{"compound": "GaNi12Sb3", "space_group": "P4/mmm", "method": "DFT-r2SCAN", "bare intraband plasma frequency ħω_p [eV]": 2.72, "lowest principal unscreened plasma frequency [eV]": 2.18, "energy of the lowest-lying plasmon [eV]": 17.09, "−ε_1/ε_2 at 633 nm": 0.55, "absorptance averaged over the solar spectrum in the opaque limit [%]": 38, "visible light transmission (VLT) through a 10 nm film [%]": 26}